Computed values

| formula | space group | system | method | remark | result |
|---|---|---|---|---|---|
| Cu(dmap)2 adsorbed on Al-terminated θ-CuAl2(001) precovered with 1.1 dmap per nm² | - | 1.83 nm² cell, dmap: 1-dimethylamino-2-propoxide | RPBE//rev-vdW-DF2 | the same calculation in rev-vdW-DF2 missed its lab check on clean surfaces; the surface itself rearranges; a bond is so stretched that an adsorbate may be little more than its pieces; the clean surface was searched harder than the layer; it binds differently on the clean surface | change in adsorption energy from the clean surface (positive if weaker) 0.92 eV |
| single W adatom on Ta(110) with Au in a quarter of its top layer | - | - | transition-state theory on RPBE with r2SCAN+rVV10's prefactor | not checked against measurements; the added element's arrangement is assumed | rate per path of hopping in the easiest direction (25 °C) 1.1e-11 s⁻¹; rate per path of hopping in the easiest direction (100 °C) 5.6e-07 s⁻¹; rate per path of hopping in the easiest direction (250 °C) 0.13 s⁻¹; rate per path of hopping in the easiest direction (400 °C) 120 s⁻¹ |
| an adatom of N on free-standing monolayer 1T-SnSe2 | - | - | r2SCAN+rVV10 | a further charge may be stable | most stable charge with Fermi level in mid gap 0.00 e |
| gas-phase ligand exchange SiH(N(CH<sub>3</sub>)<sub>2</sub>)3 + Si<sub>2</sub>H<sub>6</sub> → SiH<sub>2</sub>(N(CH<sub>3</sub>)<sub>2</sub>)2 + CH<sub>3</sub>N(CH<sub>3</sub>)SiH<sub>2</sub>SiH<sub>3</sub> | - | - | transition-state theory with Eckart tunneling on ωB97M-V//ωB97X-D3(BJ) | not checked against measurements | log10 of the rate constant in cm³ molecule⁻¹ s⁻¹ (100 °C, high-pressure limit) -29.3; log10 of the rate constant in cm³ molecule⁻¹ s⁻¹ (200 °C, high-pressure limit) -26.4; log10 of the rate constant in cm³ molecule⁻¹ s⁻¹ (300 °C, high-pressure limit) -24.5; log10 of the rate constant in cm³ molecule⁻¹ s⁻¹ (400 °C, high-pressure limit) -23.1 |
| bare monoclinic ZrO2(-111) | - | surface O atom (bonded to 2 Zr, and to Co of the adsorbate; level with the adsorbate-free surface's top heavy atom) beside reacted dicobalt hexacarbonyl tert-butylacetylene (rearranged), coverage 0.75 per nm² | r2SCAN ΔSCF on r2SCAN+rVV10 geometries | its lab check passed, but had no case like this; other products may be lower | core-level O 1s binding energy (from the vacuum level of the adsorbate-free surface, calibrated to one measured line) 534.77 eV; core-level O 1s binding-energy shift (relative to the substrate's own line) -0.38 eV; initial-state part of the O 1s shift (relative to the substrate's own line) -0.26 eV; final-state (screening) part of the O 1s shift (relative to the substrate's own line) -0.12 eV |
| trigonal W<sub>2</sub>C | P-31m | sodium interstitial defect | DFT (r2SCAN) | not checked against measurements | solution energy (against bulk Na) 6.27 eV |
| reaction Ni(acac)2(g) + Si2H6(g) → Ni(s) + 2 SiH3OC(CH3)(CHC(CH3)(O))(g) | - | acac: acetylacetonate | RPBE//rev-vdW-DF2 | this method missed its lab check, putting depositions too far uphill | electronic reaction energy -0.56 eV; reaction free energy with each gas at 1 bar (200 °C) -0.61 eV; reaction free energy with each gas at 1 bar (300 °C) -0.63 eV; reaction free energy with each gas at 1 bar (400 °C) -0.65 eV |
| amorphous In-Ga oxide (In:Ga = 1:1) | - | O atom (bonded to 2 In and 1 Ga at 1.84 to 2.12 Å), defect-free, quenched sample 8 | HSE06 on r2SCAN geometries | such values missed their lab check; a learned potential made the glass | quadrupole coupling C_Q of ¹⁷O 3.91 MHz |
| bare C54-TiSi2(001) | - | O atom (bonded to Si and Ti of the surface) of reacted SO2 (split into 2 × O (on Si and Ti) and S (on Si and Ti)), coverage 0.64 per nm² | RPBE ΔSCF on r2SCAN+rVV10 geometries | its lab check passed, but had no case like this; the thin slab distorts; the surface is metastable, as it has a lower form; other products may be lower | core-level O 1s binding energy (from the Fermi level, calibrated to one measured line) 529.90 eV |
| α-quartz SiO2(10-10) with 7.6 vicinal silanols per nm² | - | band of the umbrella of CH3 bonded to Si (3 modes per cell) at the reacting site after the step O-H* + SiMe3(NMe2) → O-SiMe3* + HNMe2, 1.3 nm² cell | r2SCAN+rVV10 | such values missed their lab check in r2SCAN+rVV10; the product may have lower forms | harmonic wavenumber (intensity-weighted mean) 1270 cm-1; harmonic wavenumber with D in place of H 1013 cm-1 |
| ligand redistribution AlH<sub>2</sub>(C<sub>2</sub>H<sub>5</sub>)(g) + BH<sub>3</sub>(g) → AlH<sub>3</sub>(g) + BH<sub>2</sub>CH<sub>2</sub>CH<sub>3</sub>(g) | - | - | r2SCAN-D4//ωB97X-D3(BJ) | not checked against measurements | reaction enthalpy at 298 K -22.6 kJ/mol |
| amorphous indium-zinc oxide (2:1 In:Zn) | - | In atom (with a share of the trapped electrons; neighbours O at 2.12, 2.16, 2.24 and 2.26 Å; nearest metal In at 2.92 Å; 2.81 Å from the defect) at interstitial H (charge -1; as a hydroxyl; nearest metals Zn at 2.5 Å, Zn at 2.6 Å, Zn at 2.6 Å, In at 2.7 Å and In at 2.8 Å) | HSE06 ΔSCF on r2SCAN geometries | not checked against measurements; a learned potential made the glass; it may ionize in a larger cell; metals trap two of the electrons, and in HSE06 such forms are almost never as stable as charge +1; without the cell's charged background, about 0.2 eV higher per unit of positive charge | core-level In 3d binding-energy shift (relative to its element's mean in the defect-free film) -0.29 eV |